Calculated properties

| Crystal | Space group | Case | Method | Remark | Result |
|---|---|---|---|---|---|
| Pt$_3$SSe$_2$Te$_3$ | Cm | neutral selenium-on-tellurium antisite defect (site 1 of 3), 27-site supercell | v2-sregTM | - | density of states within about 0.4 eV of the Fermi energy 0.289 states/eV per atom |
| Cu$_2$C$_3$S$_3$ | P$\bar{1}$ | substitutional silicon on the carbon site (site 3 of 3), 16.7% Si-doped | DFT-LDA | - | density of states within about 0.4 eV of the Fermi energy 0.258 states/eV per atom |
| BiLa$_4$As$_2$ | P2$_1$/m | substitutional aluminum on the arsenic site, 1 of 8 replaced | GGA-PBEsol | - | energy of substitution 3.36 eV |
| Y6As2P3Bi | C2 | - | r²SCAN | - | ρ 5.481 g/cc; average nearest-neighbor distance 2.848 Å; unit-cell parameter a 7.162 Å; length of lattice vector b 12.39 Å; c 7.142 Å; β (conventional cell) 109.7 deg |
| ordered Mg$_{0.2}$Cd$_{0.2}$Zn$_{0.6}$Te | Imm2 | (100) surface plane, 6.6 Å thin film | r²SCAN | - | E$_{vac}$ − E$_{VBM}$ 5.43 eV |
| Zn$_5$Pd$_4$Rh | P4/mmm | substitutional aluminum on the zinc site (site 1 of 3), 1 of 20 replaced | PET-OMat-S (machine-learned potential) | - | energy of substitution -0.65 eV |
| Pd$_2$PtTe$_3$Se$_3$ | - | two-dimensional structure | HSE12 | - | calculated largest energy gap near the Fermi level 1.216 eV; calculated energy gap between occupied and unoccupied states 1.216 eV |
| TiPt4Au4 | Cm | - | HSE | - | calculated bandgap energy 0.00 eV |
| InScYN$_3$ | C2 | substitutional lead on the indium site (site 1 of 2), 1 of 6 replaced | DFT-LDA | doubtful: it includes the strain energy of another functional's geometry | energy of substitution 2.10 eV |
| Sn$_4$CuAuPd$_2$ | P$\bar{3}$m1 | (10$\bar{1}$0) surface plane, 10.7 Å thin film | HSE | - | density of states within about 0.2 eV of the Fermi energy 0.411 states/eV per atom |
| SrRh6SbAs3 | P-6m2 | neutral Sb-on-Rh antisite (11-fold site), 33-atom cell | HSE | - | density of states within about 0.4 eV of the Fermi energy 0.381 states/eV per atom |
| Sn$_4$Cu$_4$Pd$_7$Ni | P$\bar{4}$3m | - | r²SCAN | - | formation energy per atom -0.34 eV atom⁻¹ |
| ScZr2Co | Pnma | (100) surface, 15.4 Å film | r²SCAN | - | vacuum work function 3.51 eV |
| BiTl$_2$LaSe$_4$ | P2/m | - | rSCAN | - | CBM effective mass 0.21 m0 |
| Mo4InGeC2 | P-6m2 | Cl substituting for C, 1 in 8 | MS2 | - | density of states within about 0.4 eV of the Fermi energy 0.541 states/eV per atom |
| Ca2Al2O5 | Fmmm | Ga substituting for Al (4-fold site), 1 in 8 | PET-OMat-S (machine-learned potential) | - | energy of substitution 2.83 eV |
| Pt$_2$CoFe | I4/mmm | (100) surface plane, 9.4 Å thin film | GGA-PBEsol | - | magnetic moment 1.43 μB per atom |
| ZnSc$_2$N | Cmcm | (001) surface plane, 8.8 Å thin film | r²SCAN | - | average nearest-neighbor distance 2.293 Å; extent of the slab's atomic coordinates along the surface normal 6.685 Å; smallest interatomic separation 2.159 Å |
| InZnHf$_4$C$_2$ | P$\bar{6}$m2 | neutral vacancy on the hafnium sublattice (site 2 of 2), 32-site supercell | HSE | - | density of states within about 0.4 eV of the Fermi energy 0.341 states/eV per atom |
| Ag$_2$Ca$_3$ | P4/mbm | - | PET-OMat-S (machine-learned potential) | - | formation energy per atom -0.30 eV atom⁻¹ |
| Fe$_2$O$_3$ | R$\bar{3}$c | substitutional germanium on the iron site, 1 of 16 replaced | mBEEF | doubtful: the cells may be in different spin or electronic states, so their differences needn't come from the stated change | density of states within about 0.4 eV of the Fermi energy 0.320 states/eV per atom |
| Ba$_2$As | I4/mmm | (100) surface plane, 7.4 Å thin film | GGA-PBEsol | - | density of states within about 0.2 eV of the Fermi energy 0.668 states/eV per atom |
| Zn$_6$HfSc$_5$ | Cmmm | (010) surface plane, 20.9 Å thin film | GGA-PBEsol | - | vacuum work function 3.87 eV |
| ordered LiSi$_{1.5}$Ge$_{0.5}$As$_3$ | P1 | - | PET-MAD-S 1.6 (machine-learned potential) | - | B$_0$ 50 GPa |